DFT results

Task: estimate the DFT-LDA result for ordered Zr0.25Ti0.75Si2 (C222) (remark: doubtful: it includes the strain energy of another functional's geometry).
Answer: formation energy -0.64 eV atom⁻¹

Task: estimate the MACE-MPA-0+D3(BJ) (machine-learned potential) result for epsilon-GaTe.
Answer: formation energy -0.33 eV atom⁻¹
Measurements on GaTe (C2/m) find a formation enthalpy of -78.8 kJ/mol (298 K, calorimetry).

Task: estimate the GGA-PBEsol result for W3Ni (Pm-3m).
Answer: formation energy 0.17 eV atom⁻¹

Task: estimate the GGA-PBEsol result for TiMoCu (F-43m).
Answer: formation energy 1.06 eV atom⁻¹